Simulation summary

β-GaAlO3 [C2/m] by r2SCAN -> V/N 10.0 Å^3/atom
Sr2ZrRuO6 [I4/m] by PBEsol -> V/N 12.8 Å^3/atom
HfPtSe2Te2, free-standing 2D crystal by PBEsol (remark: doubtful) -> vacuum work function 4.36 eV
Fe3NiP2 (100) [Pmn21], slab thickness = 3.5 Å by r2SCAN -> vacuum work function 4.50 eV
rutile MgF2 [P42/mnm] by PBEsol -> computed min. direct gap 7.034 eV [observed: band gap = 12.2 eV]
Hf3WAl2C2 [P3m1], Si substituting for C (next to 3 Hf and 3 W), 1 in 8 by PBEsol -> DOS near EF (about ±0.4 eV) 0.338 states/eV per atom
GaAlNAs (11-20) [P3m1], slab thickness = 3.6 Å by PBEsol -> ionization potential 5.51 eV
MgHfTiO5 [C2/m] by PBEsol -> computed electronic band gap 2.97 eV